Calculated properties

crystal & case & method & remark & result \\
\hline
amorphous In-Ga mixed oxide with a molar In-to-Ga ratio of 1:5 & O atom (neighbours Ga at 1.86 Å (which has 5 O), Ga at 1.89 Å (5 O), In at 2.11 Å (6 O)), defect-free, quenched sample 4 & HSE06 ΔSCF on r2SCAN geometries & not checked against measurements; a learned potential made the glass & O 1s chemical shift in binding energy, referenced to the average of all O sites in the defect-free film -0.57 eV \\
alpha-Al₂O₃ & Zn_Al-C_O, charge +1, atom: O with 1 C at 1.57 Å, 2 Al at 1.84 to 1.94 Å and 1 Zn at 2.23 Å, 1.6 Å from the defect & HSE06 ΔSCF on r2SCAN geometries & such values missed their lab check & ΔBE(O 1s) vs. defect-free bulk 1.38 eV \\
m-HfO₂ & Lu_Hf-Al_Hf, charge -2, atom: O with 1 Al at 1.86 Å, 1 Hf at 2.07 Å and 1 Lu at 2.21 Å, 1.9 Å from the defect & r2SCAN ΔSCF & such values missed their lab check & O 1s binding energy shift with respect to the corresponding site in the pristine bulk -0.93 eV; O 1s BE shift referenced to the mean over O sites in the pristine host -1.18 eV; initial-state O 1s binding-energy shift with respect to the corresponding site in the pristine crystal -1.07 eV; screening contribution to the O 1s binding-energy shift with respect to the corresponding site in the pristine crystal 0.14 eV \\
a-SiO₂ between two Ru(0001) contacts (1.1 extra O/nm²) & O atom (bonded to 1 Si at 1.60 Å and 1 Ti at 1.82 Å with an angle of 155°; bonded to the added Ti; 3.8 Å into the amorphous SiO2 from the electrode's outer plane) at Ti on Si's site (2.6 Å into the amorphous SiO2 from the electrode's outer plane) in a stack & r2SCAN ΔSCF & atoms' shifts narrowly missed their lab check; one small model of the interface; the shift's zero is unsure by a few tenths of an eV & ΔE_B(O 1s) relative to the mean E_B 3 to 5.5 Å from the metal in amorphous SiO₂ without the defect -1.48 eV \\
amorphous In-Ga oxide (In:Ga = 1:2) & O atom (neighbours Ga at 1.89 Å (which has 4 O), Ga at 1.89 Å (3 O), In at 2.18 Å (5 O); 2.8 Å from the defect) at interstitial H (charge -1; as H on metal; nearest metals Ga at 1.6 Å, Ga at 2.2 Å, Ga at 2.6 Å, In at 2.8 Å and Ga at 3.1 Å) & r2SCAN ΔSCF & not checked against measurements; a learned potential made the glass; usually not the lowest form at this charge; without the cell's charged background, about 0.2 eV higher per unit of positive charge & O 1s chemical shift in binding energy, referenced to the average of all O sites in the defect-free film -0.13 eV \\
amorphous In-Zn mixed oxide with a molar In-to-Zn ratio of 5:1 & O atom (neighbours Zn at 1.86 Å (which has 4 O), Zn at 2.01 Å (5 O), In at 2.12 Å (5 O), In at 2.27 Å (5 O); 2.72 Å from the defect) at an O vacancy (charge 0; the missing O was bonded to 2 In and 2 Zn; nearest metals In at 1.6 Å, Zn at 1.9 Å, In at 2.2 Å, Zn at 2.7 Å and In at 3.8 Å) & r2SCAN ΔSCF & not checked against measurements; a learned potential made the glass; it may ionize in a larger cell & O 1s chemical shift in binding energy, referenced to the average of all O sites in the defect-free film 0.40 eV \\
(111) surface of TiN with a full NH overlayer where the next nitrogen layer would lie & O atom (in CO2; bonded to C; accepting 2 H bonds from N) of reacted CO2 (turned into CHNO2 (with NH from the slab, on Ti)), coverage 1.08 per nm² & PBEsol ΔSCF on r2SCAN+rVV10 geometries & not checked against measurements; an idealized termination; other products may be lower & ΔBE(O 1s) vs. O bonded to C in CO₂(g) (adsorbate-free surface work function Φ added) -7.92 eV \\
(101) face of alpha-cristobalite SiO₂ carrying 4.9 hydroxyls per square nanometre as single silanols & O atom (bonded to C and Zr; accepting an H bond from O; one of 4 alike) of intact adsorbed Zr(OEt)4, coverage 0.61 per nm² & PBEsol ΔSCF on r2SCAN+rVV10 geometries & not checked against measurements & core-level O 1s binding-energy shift (relative to O bonded to C and Zr in gaseous Zr(OEt)4) 0.00 eV \\